DFT results

Calculations on nickel monoaluminide in Pm-3m ([210] tensile deformation with full transverse and shear relaxation) with PBEsol (remark: past the first instability in r2SCAN) yield a σ_true (tension, ε = 30%) of 22.3 GPa, a σ_true (tension, ε = 32.5%) of 23.4 GPa, a σ_true (tension, ε = 35%) of 24.2 GPa, a σ_true (tension, ε = 37.5%) of 24.4 GPa, a σ_true (tension, ε = 40%) of 24.5 GPa and a σ_true (tension, ε = 42.5%) of 24.1 GPa.

With PBEsol, we obtain for MoP in P-6m2 (WC-type structure, in tension along [0001], other stresses relaxed) a σ_true (tension, ε = 1%) of 4.00 GPa, a σ_true (tension, ε = 2.5%) of 9.74 GPa, a σ_true (tension, ε = 5%) of 18.3 GPa, a σ_true (tension, ε = 7.5%) of 24.3 GPa, a σ_true (tension, ε = 10%) of 27.0 GPa and a σ_true (tension, ε = 12.5%) of 29.2 GPa.